When ordered MoTaS₂.₅Te₁.₅ (P3m1) is calculated with SOGGA (remark: doubtful), the density of electronic states g(E) within roughly 0.4 eV on either side of the Fermi level is 0.438 states/eV per atom and the DOS spin polarization near E_F is -1.52 %.
When Ca₄Ag₄Bi₃Sb (I4mm) is calculated with DFT (PBEsol), the density of electronic states g(E) within roughly 0.4 eV on either side of the Fermi level is 0.126 states/eV per atom, the isotropic shear modulus μ (Hill approximation) is 21.11 GPa, the aggregate Young's modulus Y (VRH) is 55.33 GPa, the C11 is 69.78 GPa, the C12 is 34.63 GPa and the C13 is 37.42 GPa.
We ran DFT (LDA) on W6Fe7 (R-3m) and found that its density of electronic states g(E) within roughly 0.4 eV on either side of the Fermi level is 1.244 states/eV per atom, its DOS spin polarization near E_F is -8.36 % and its maximum atom-resolved spin moment is 0.668 μ_B.
We ran DFT (r2SCAN) on Hf₂NbTe₆ (P-31m) (P-31m order with 67% unlike pairs) and found that its density of electronic states g(E) within roughly 0.4 eV on either side of the Fermi level is 0.507 states/eV per atom.
We ran AM05 on CuZrF₆ (copper(II) hexafluorozirconate) (R-3) (remark: doubtful: the average over energy may be far from the value at the Fermi level itself, and can even change the other way) and found that its density of electronic states g(E) within roughly 0.4 eV on either side of the Fermi level is 0.333 states/eV per atom.
When ZrTi₆C₂N₅ (Cm) (-1% uniaxial strain along [010]) is calculated with SOGGA, the density of electronic states g(E) within roughly 0.4 eV on either side of the Fermi level is 0.340 states/eV per atom.
When PtPd₅Ni₆ (Pmm2) is calculated with DFT (PBEsol) (remark: doubtful), the density of electronic states g(E) within roughly 0.4 eV on either side of the Fermi level is 1.637 states/eV per atom and the DOS spin polarization near E_F is -54.04 %.
We ran hybrid DFT (HSE06) on Fe4MnRuPt4Ni2 (P4mm) and found that its density of electronic states g(E) within roughly 0.4 eV on either side of the Fermi level is 0.333 states/eV per atom, its DOS spin polarization near E_F is -31.18 % and its maximum atom-resolved spin moment is 4.226 μ_B.
When Ti₅CrMn₆ (Immm) (-3% uniaxial strain along [010]) is calculated with BEEF-vdW, the density of electronic states g(E) within roughly 0.4 eV on either side of the Fermi level is 0.968 states/eV per atom.
We ran DFT (PBEsol) on Nb₁₁W (Immm) and found that its density of electronic states g(E) within roughly 0.4 eV on either side of the Fermi level is 1.301 states/eV per atom, its isotropic shear modulus μ (Hill approximation) is 32.68 GPa, its aggregate Young's modulus Y (VRH) is 92.74 GPa, its VRH Poisson's ratio is 0.419, its longitudinal wave velocity of the polycrystalline aggregate is 4.934 km s⁻¹ and its transverse sound velocity v_t of the polycrystalline aggregate is 1.842 km s⁻¹.
We ran DFT (r2SCAN) on Ga₇N₆Sb (R3m) and found that its density of electronic states g(E) within roughly 0.4 eV on either side of the Fermi level is 0.082 states/eV per atom.
When Y₂ScZn₆Al₆ (Fmmm) (+2.4% uniaxial strain along [001]) is calculated with DFT (LDA), the density of electronic states g(E) within roughly 0.4 eV on either side of the Fermi level is 0.302 states/eV per atom.
We ran SG4 on Mo₆C₅ (C2/m) and found that its density of electronic states g(E) within roughly 0.4 eV on either side of the Fermi level is 0.580 states/eV per atom.
When CrCo₃Sb₄ (P-3m1) (spins 120° spiral) is calculated with DFT (PBEsol), the density of electronic states g(E) within roughly 0.4 eV on either side of the Fermi level is 0.764 states/eV per atom, the maximum atom-resolved spin moment is 2.548 μ_B and the ΔE relative to the FM-initialised state is 143.1 meV per Cr atom.
When MnFePtNi (Pmmm) (+0.75% biaxial strain in the (001) plane) is calculated with DFT (PBEsol), the density of electronic states g(E) within roughly 0.4 eV on either side of the Fermi level is 0.917 states/eV per atom, the maximum atom-resolved spin moment is 3.125 μ_B, the energy relative to the unstrained structure is 1.088 meV per atom and the ⟨σ_∥⟩ (tension positive) is 1.877 GPa.
We ran DFT (LDA) on 9R-barium ruthenium trioxide (+1.5% uniaxial strain along [1-100]) and found that its density of electronic states g(E) within roughly 0.4 eV on either side of the Fermi level is 0.608 states/eV per atom.
We ran DFT (r2SCAN) on σ-Ta₂Al (+3.6% biaxial strain in the (110) plane, other dimensions held) and found that its density of electronic states g(E) within roughly 0.4 eV on either side of the Fermi level is 0.615 states/eV per atom, its energy relative to the unstrained structure is 54.91 meV per atom and its ⟨σ_∥⟩ (tension positive) is 13.24 GPa.
When FeCoAl2 (P4/mmm) (P4/mmm order with 33% unlike pairs) is calculated with r²SCAN+rVV10 (remark: doubtful), the density of electronic states g(E) within roughly 0.4 eV on either side of the Fermi level is 0.584 states/eV per atom, the DOS spin polarization near E_F is -58.93 %, the maximum atom-resolved spin moment is 1.366 μ_B and the μ_orb of the most magnetic element is 0.035 μ_B.
We ran DFT (PBEsol) on PtNiAl₂ (Pm-3m) and found that its density of electronic states g(E) within roughly 0.4 eV on either side of the Fermi level is 0.419 states/eV per atom and its highest zone-center phonon frequency of the computed cell is 372.3 1/cm.
When MnAu₉Cu₂ (P4/mmm) (at 15 GPa) is calculated with DFT (r2SCAN), the density of electronic states g(E) within roughly 0.4 eV on either side of the Fermi level is 0.309 states/eV per atom, the DOS spin polarization near E_F is -21.10 % and the maximum atom-resolved spin moment is 4.227 μ_B.
When YMn₂SnSi (I4mm) (+2% uniaxial strain along [110]) is calculated with MVS, the density of electronic states g(E) within roughly 0.4 eV on either side of the Fermi level is 0.585 states/eV per atom and the maximum atom-resolved spin moment is 3.259 μ_B.
When SrMoW5S8 (P1) (at 10 GPa) is calculated with DFT (LDA), the density of electronic states g(E) within roughly 0.4 eV on either side of the Fermi level is 0.467 states/eV per atom.
We ran OFR2 on VCrGaC (P3m1) (P3m1 order with 33% unlike pairs) and found that its density of electronic states g(E) within roughly 0.4 eV on either side of the Fermi level is 0.775 states/eV per atom.
When Ag₃BiSe₄ (Pmm2) is calculated with DFT (PBEsol), the density of electronic states g(E) within roughly 0.4 eV on either side of the Fermi level is 0.638 states/eV per atom and the ΔE vs. I-42m order is 33.86 meV per atom.
When Mg4Ta2Pd3Pt3 (P4/mmm) is calculated with DFT (PBEsol), the density of electronic states g(E) within roughly 0.4 eV on either side of the Fermi level is 0.438 states/eV per atom, the isotropic shear modulus μ (Hill approximation) is 67.16 GPa, the aggregate Young's modulus Y (VRH) is 174.6 GPa, the C11 is 220.4 GPa, the C12 is 103.6 GPa and the C13 is 123.6 GPa.
When LuPdAl (Pnma) is calculated with HISS, the density of electronic states g(E) within roughly 0.4 eV on either side of the Fermi level is 0.322 states/eV per atom.
When Hf₄NiGa (P4/mcc) is calculated with HISS+SOC, the density of electronic states g(E) within roughly 0.4 eV on either side of the Fermi level is 0.763 states/eV per atom.
We ran AM05 on HfMoSn2S8 (C2/m) and found that its density of electronic states g(E) within roughly 0.4 eV on either side of the Fermi level is 0.460 states/eV per atom.
We ran vdW-DF-cx on Fe₅Co₆Ga (Cmmm) and found that its density of electronic states g(E) within roughly 0.4 eV on either side of the Fermi level is 0.821 states/eV per atom, its DOS spin polarization near E_F is -60.40 % and its maximum atom-resolved spin moment is 2.706 μ_B.
We ran MS-B86bl on ZrNbMo₂S₈ (P-6m2) and found that its density of electronic states g(E) within roughly 0.4 eV on either side of the Fermi level is 0.299 states/eV per atom.
When TiNiPt₂AlGa (Pmm2) (Pmm2 order with 50% unlike pairs) is calculated with DFT (PBEsol), the density of electronic states g(E) within roughly 0.4 eV on either side of the Fermi level is 0.658 states/eV per atom and the E_rel (reference: Pmm2 ordering, 0% unlike pairs) is -5.650 meV per atom.
When W₂NiPt (Pmmm) is calculated with DFT (r2SCAN), the density of electronic states g(E) within roughly 0.4 eV on either side of the Fermi level is 0.732 states/eV per atom.